We ran r2SCAN on La2RhAg [R-3m] and found that its unscreened plasma energy of free electrons is 3.17 eV, its least unscreened plasma energy over polarisations is 2.97 eV, its lowest plasmon is 10.64 eV, its plasmonic quality −ε1/ε2 at 633 nm is 0.20, its sunlight absorbed by an opaque piece is 43 % and its daylight through a 10 nm film is 30 %.
When lanthanum platinum borocarbide [I4/mmm, No. 139] is calculated with r2SCAN, the unscreened plasma energy of free electrons is 4.87 eV, the least unscreened plasma energy over polarisations is 4.67 eV, the lowest plasmon is 10.32 eV, the sunlight absorbed by an opaque piece is 50 %, the daylight through a 10 nm film is 33 % and the width of hyperbolic range is 0.00 eV.